amorphous Ga-Zn mixed oxide with a molar Ga-to-Zn ratio of 2:1, Ga atom (bonded to 4 O; 3.98 Å from the defect) at interstitial H (charge +1; as a hydroxyl; nearest metals Ga at 2.4 Å, Zn at 2.5 Å, Ga at 2.5 Å, Ga at 2.6 Å and Zn at 3.3 Å) by LAK on r2SCAN geometries (remark: such values missed their lab check; a learned potential made the glass) → ⁷¹Ga quadrupolar coupling constant C_Q -15.0 MHz
amorphous InGaZnO_x (In/Ga/Zn molar ratio 1/4/1), Ga atom (bonded to 4 O; 3.47 Å from the defect) at an O vacancy (charge 0; the missing O was bonded to 3 Ga; nearest metals Ga at 1.5 Å, Ga at 1.7 Å, Ga at 2.5 Å, Ga at 3.3 Å and Ga at 3.5 Å) by r2SCAN (remark: such values missed their lab check; a learned potential made the glass) → ⁷¹Ga quadrupolar coupling constant C_Q 13.1 MHz, electric field gradient asymmetry parameter 0.40
amorphous Ga-Zn mixed oxide with a molar Ga-to-Zn ratio of 5:1, Ga atom (bonded to 4 O; 3.26 Å from the defect) at an O vacancy (charge +2; the missing O was bonded to 3 Ga; nearest metals Ga at 2.2 Å, Ga at 2.3 Å, Ga at 2.4 Å, Ga at 2.9 Å and Ga at 3.3 Å) by LAK on r2SCAN geometries (remark: such values missed their lab check; a learned potential made the glass) → ⁷¹Ga quadrupolar coupling constant C_Q -20.9 MHz
amorphous In-Ga oxide (In:Ga = 1:5), Ga atom (bonded to 4 O at 1.77 to 1.86 Å), defect-free, quenched sample 6 by r2SCAN (remark: such values missed their lab check; a learned potential made the glass) → ⁷¹Ga quadrupolar coupling constant C_Q -15.0 MHz, electric field gradient asymmetry parameter 0.60
Ga2O3 (amorphous), Ga atom (bonded to 5 O; to 4 O without the defect; 3.66 Å from the defect) at an O vacancy holding two H (charge +2; as one H on metal and a hydroxyl; the missing O was bonded to 3 Ga; nearest metals Ga at 1.7 Å, Ga at 2.1 Å, Ga at 2.9 Å, Ga at 3.3 Å and Ga at 3.4 Å) by HSE06 on r2SCAN geometries (remark: such values missed their lab check; a learned potential made the glass) → ⁷¹Ga quadrupolar coupling constant C_Q -27.3 MHz
amorphous Ga-Zn mixed oxide with a molar Ga-to-Zn ratio of 1:1, Ga atom (bonded to 4 O; 3.26 Å from the defect) at an O vacancy (charge 0; the missing O was bonded to 4 Zn; nearest metals Zn at 1.8 Å, Zn at 1.8 Å, Zn at 1.9 Å, Zn at 3.0 Å and Ga at 3.3 Å) by r2SCAN (remark: such values missed their lab check; a learned potential made the glass) → ⁷¹Ga quadrupolar coupling constant C_Q -9.8 MHz, electric field gradient asymmetry parameter 0.81
amorphous InGaZnO_x (In/Ga/Zn molar ratio 1/2/1), Ga atom (bonded to 4 O; 3.61 Å from the defect) at an O vacancy (charge 0; the missing O was bonded to 1 In and 2 Ga; nearest metals Ga at 1.5 Å, Ga at 1.8 Å, In at 2.9 Å, In at 2.9 Å and Zn at 3.2 Å) by HSE06 on r2SCAN geometries (remark: such values missed their lab check; a learned potential made the glass) → ⁷¹Ga quadrupolar coupling constant C_Q 16.8 MHz
amorphous Ga-Zn mixed oxide with a molar Ga-to-Zn ratio of 1:2, Ga atom (bonded to 4 O; 2.59 Å from the defect) at interstitial H (charge +1; as a hydroxyl; nearest metals Zn at 2.3 Å, Zn at 2.4 Å, Ga at 2.6 Å, Zn at 2.7 Å and Zn at 3.1 Å) by HSE06 on r2SCAN geometries (remark: such values missed their lab check; a learned potential made the glass; includes a lasting rearrangement of the glass; the sign means little, as η is near 1) → ⁷¹Ga quadrupolar coupling constant C_Q -18.8 MHz
amorphous InGaZnO_x (In/Ga/Zn molar ratio 2/3/1), Ga atom (bonded to 4 O; 3.56 Å from the defect) at an O vacancy holding one H (charge +1; as H on metal; the missing O was bonded to 3 In; nearest metals In at 2.0 Å, In at 2.1 Å, In at 2.4 Å, Ga at 3.1 Å and Zn at 3.3 Å) by LAK on r2SCAN geometries (remark: such values missed their lab check; a learned potential made the glass) → ⁷¹Ga quadrupolar coupling constant C_Q -17.3 MHz
amorphous In-Ga mixed oxide with a molar In-to-Ga ratio of 1:2, Ga atom (with a share of the trapped electrons; neighbours O at 1.86, 1.91 and 2.28 Å; H at 1.79 Å; nearest metal Ga at 2.47 Å; 1.38 Å from the defect) at an O vacancy holding one H (charge -1; as H on metal; the missing O was bonded to 2 Ga; nearest metals Ga at 1.4 Å, Ga at 1.7 Å, Ga at 2.6 Å, In at 2.9 Å and In at 3.5 Å) by HSE06 on r2SCAN geometries (remark: such values missed their lab check; a learned potential made the glass; metals trap two of the electrons, and in HSE06 such forms are almost never as stable as charge +1) → ⁷¹Ga quadrupolar coupling constant C_Q -24.8 MHz, electric field gradient asymmetry parameter 0.88